Simulation summary

wurtzite GaN with Mg on 8.33% of the cation sites and Ti on 8.33% of the cation sites, stress-free, one quasi-random Ga40Mg4Ti4N48 cell, single domain / LDA (remark: not checked against measurements) / elastic constant C11 332 GPa / elastic constant C12 139 GPa / elastic constant C13 109 GPa / elastic constant C33 343 GPa / elastic constant C44 86 GPa
polar orthorhombic (Pca21) ZrO2, (001) film at 0% biaxial strain, single domain, axis 1 the long one and 3 along the polarization as counted from fluorite / r²SCAN+rVV10 (remark: not checked against measurements) / elastic constant C11 379 GPa / elastic constant C22 389 GPa / elastic constant C33 375 GPa / elastic constant C23 126 GPa / elastic constant C13 111 GPa / elastic constant C12 148 GPa
wurtzite Al0.75Sc0.25N with Zr on 6.25% of the cation sites and compensating vacancies on 2.08% of the cation sites, (0001) film at +2% biaxial strain, one quasi-random Al32Sc12Zr3N48 cell, single domain / PBEsol (remark: not checked against measurements) / elastic constant C11 273 GPa / elastic constant C12 139 GPa / elastic constant C13 127 GPa / elastic constant C33 128 GPa / elastic constant C44 113 GPa
polar orthorhombic (Pca21) Hf0.5Zr0.5O2 with Co on 3.12% of the cation sites and compensating vacancies on 1.56% of the O sites, stress-free, one quasi-random Zr16Hf15CoO63 cell, single domain, axis 1 the long one and 3 along the polarization as counted from fluorite / r²SCAN+rVV10 (remark: not checked against measurements) / elastic constant C11 372 GPa / elastic constant C22 386 GPa / elastic constant C33 386 GPa / elastic constant C23 128 GPa / elastic constant C13 113 GPa / elastic constant C12 145 GPa
wurtzite ZnO with Se on 8.33% of the anion sites, stress-free, Zn48O44Se4 cell, single domain / PBEsol (remark: not checked against measurements) / elastic constant C11 184 GPa / elastic constant C12 110 GPa / elastic constant C13 100 GPa / elastic constant C33 208 GPa / elastic constant C44 34 GPa
Pca2₁ Hf0.5Zr0.5O2 with 6.25% Ga on cation sites, compensated by vacancies on 1.56% of O sites, coherently strained (001) film, 0% biaxial, disorder represented by one Hf15Zr15Ga2O63 quasirandom cell, single ferroelectric domain, 1-axis long, 3-axis parallel to the fluorite-referenced polarization / PBEsol (remark: not checked against measurements) / elastic constant C11 330 GPa / elastic constant C22 375 GPa / elastic constant C33 380 GPa / elastic constant C23 129 GPa / elastic constant C13 105 GPa / elastic constant C12 133 GPa
polar orthorhombic (Pca21) ZrO2 with Gd on 3.12% of the cation sites, Ga on 3.12% of the cation sites and compensating vacancies on 1.56% of the O sites, stress-free, one quasi-random Zr30GdGaO63 cell, single domain, axis 1 the long one and 3 along the polarization as counted from fluorite / r²SCAN (remark: not checked against measurements) / elastic constant C11 319 GPa / elastic constant C22 382 GPa / elastic constant C33 380 GPa / elastic constant C23 129 GPa / elastic constant C13 100 GPa / elastic constant C12 132 GPa
Y–Ga co-doped polar o-phase ZrO2 (Pca2_1) with Y on 3.12% and Ga on 3.12% of cation sites, compensated by vacancies on 1.56% of O sites, fully relaxed (zero stress), one Zr30YGaO63 SQS realization, single ferroelectric domain, Voigt axes 1 ∥ long lattice vector and 3 ∥ P counted from fluorite / PBEsol (remark: not checked against measurements) / elastic constant C11 335 GPa / elastic constant C22 371 GPa / elastic constant C33 368 GPa / elastic constant C23 128 GPa / elastic constant C13 110 GPa / elastic constant C12 142 GPa
wurtzite GaN with 8.33% Nd on the cation sublattice, zero stress, one Ga44Nd4N48 special quasirandom structure (SQS), single-domain / r²SCAN (remark: not checked against measurements) / elastic constant C11 310 GPa / elastic constant C12 129 GPa / elastic constant C13 103 GPa / elastic constant C33 333 GPa / elastic constant C44 83 GPa
AlN:As (wurtzite, 4.17% of anion sites substituted), fully relaxed Al48N46As2 supercell, single-domain / r²SCAN+rVV10 (remark: not checked against measurements) / elastic constant C11 383 GPa / elastic constant C12 136 GPa / elastic constant C13 99 GPa / elastic constant C33 376 GPa / elastic constant C44 114 GPa
polar orthorhombic (Pca21) HfO2 with La on 6.25% of the cation sites and Nb on 6.25% of the cation sites, (001) film at 0% biaxial strain, one quasi-random Hf28La2Nb2O64 cell, single domain, axis 1 the long one and 3 along the polarization as counted from fluorite / r²SCAN+rVV10 (remark: not checked against measurements) / elastic constant C11 365 GPa / elastic constant C22 398 GPa / elastic constant C33 379 GPa / elastic constant C23 134 GPa / elastic constant C13 110 GPa / elastic constant C12 146 GPa
wurtzite AlN with Zr on 18.8% of the cation sites and compensating vacancies on 6.25% of the cation sites, stress-free, one quasi-random Al36Zr9N48 cell, single domain / LDA (remark: not checked against measurements) / elastic constant C11 292 GPa / elastic constant C12 132 GPa / elastic constant C13 120 GPa / elastic constant C33 241 GPa / elastic constant C44 90 GPa
cation-codoped polar orthorhombic Hf0.5Zr0.5O2 containing Lu (3.12% of cation sites) and Ta (3.12% of cation sites), fully relaxed (zero stress), one Hf15Zr15LuTaO64 SQS realization, single ferroelectric domain, Voigt axes 1 ∥ long lattice vector and 3 ∥ P counted from fluorite / r²SCAN+rVV10 (remark: not checked against measurements) / elastic constant C11 387 GPa / elastic constant C22 401 GPa / elastic constant C33 387 GPa / elastic constant C23 130 GPa / elastic constant C13 113 GPa / elastic constant C12 150 GPa
wurtzite GaN with 33.3% Y on the cation sublattice, (0001) film, equibiaxial strain -1%, one SQS realization (Ga32Y16N48), single polarization domain / r²SCAN+rVV10 (remark: not checked against measurements) / elastic constant C11 236 GPa / elastic constant C12 132 GPa / elastic constant C13 123 GPa / elastic constant C33 228 GPa / elastic constant C44 55 GPa
wurtzite ZnO with 16.7% Mg on the cation sublattice, zero stress, one Zn40Mg8O48 special quasirandom structure (SQS), single-domain / LDA (remark: not checked against measurements) / elastic constant C11 217 GPa / elastic constant C12 133 GPa / elastic constant C13 119 GPa / elastic constant C33 223 GPa / elastic constant C44 40 GPa
Pca2₁ Hf0.5Zr0.5O2 with 3.12% Mg on cation sites, compensated by vacancies on 1.56% of O sites, coherently strained (111) film, +2% biaxial, disorder represented by one Zr16Hf15MgO63 quasirandom cell, single ferroelectric domain, 1-axis long, 3-axis parallel to the fluorite-referenced polarization / LDA (remark: not checked against measurements) / elastic constant C11 320 GPa / elastic constant C22 381 GPa / elastic constant C33 382 GPa / elastic constant C23 123 GPa / elastic constant C13 99 GPa / elastic constant C12 125 GPa
wurtzite GaN with 41.7% La on the cation sublattice, zero stress, one Ga28La20N48 special quasirandom structure (SQS), single-domain / PBEsol (remark: not checked against measurements) / elastic constant C11 130 GPa / elastic constant C12 84 GPa / elastic constant C13 91 GPa / elastic constant C33 169 GPa / elastic constant C44 34 GPa
polar orthorhombic (Pca21) ZrO2 with La on 6.25% of the cation sites and compensating vacancies on 1.56% of the O sites, with the dopants filling adjacent cation planes in turn, normal to the polar phase's b axis, stress-free, Zr30La2O63 cell, single domain, axis 1 the long one and 3 along the polarization as counted from fluorite / r²SCAN+rVV10 (remark: not checked against measurements) / elastic constant C11 338 GPa / elastic constant C22 361 GPa / elastic constant C33 353 GPa / elastic constant C23 125 GPa / elastic constant C13 101 GPa / elastic constant C12 135 GPa
wurtzite GaN with Ca on 16.7% of the cation sites and Nb on 8.33% of the cation sites, stress-free, one quasi-random Ga36Ca8Nb4N48 cell, single domain / HSE06 (remark: not checked against measurements) / elastic constant C11 265 GPa / elastic constant C12 119 GPa / elastic constant C13 103 GPa / elastic constant C33 253 GPa / elastic constant C44 70 GPa
O-doped wurtzite AlN with O on 6.25% of anion sites and charge-compensating vacancies on 2.08% of cation sites, (0001) film at +1% biaxial strain, Al47N45O3 cell, single domain / r²SCAN+rVV10 (remark: not checked against measurements) / elastic constant C11 373 GPa / elastic constant C12 121 GPa / elastic constant C13 105 GPa / elastic constant C33 337 GPa / elastic constant C44 121 GPa
wurtzite AlN with Li on 16.7% of the cation sites and P on 16.7% of the cation sites, stress-free, one quasi-random Al32Li8P8N48 cell, single domain / r²SCAN+rVV10 (remark: not checked against measurements) / elastic constant C11 303 GPa / elastic constant C12 98 GPa / elastic constant C13 89 GPa / elastic constant C33 260 GPa / elastic constant C44 96 GPa
polar orthorhombic (Pca21) ZrO2 with Sc on 6.25% of the cation sites and compensating vacancies on 1.56% of the O sites, (001) film at 0% biaxial strain, one quasi-random Zr30Sc2O63 cell, single domain, axis 1 the long one and 3 along the polarization as counted from fluorite / r²SCAN (remark: not checked against measurements) / elastic constant C11 343 GPa / elastic constant C22 378 GPa / elastic constant C33 381 GPa / elastic constant C23 126 GPa / elastic constant C13 103 GPa / elastic constant C12 134 GPa
wurtzite GaN with Si on 18.8% of the cation sites and compensating vacancies on 6.25% of the cation sites, stress-free, one quasi-random Ga36Si9N48 cell, single domain / HSE06 (remark: not checked against measurements) / elastic constant C11 351 GPa / elastic constant C12 123 GPa / elastic constant C13 89 GPa / elastic constant C33 373 GPa / elastic constant C44 98 GPa
Pca2₁ Hf0.5Zr0.5O2 with 12.5% Sc on cation sites, compensated by vacancies on 3.12% of O sites, fully relaxed (zero stress), one Hf14Zr14Sc4O62 SQS realization, single ferroelectric domain, Voigt axes 1 ∥ long lattice vector and 3 ∥ P counted from fluorite / HSE06 (remark: not checked against measurements) / elastic constant C11 320 GPa / elastic constant C22 397 GPa / elastic constant C33 408 GPa / elastic constant C23 129 GPa / elastic constant C13 93 GPa / elastic constant C12 124 GPa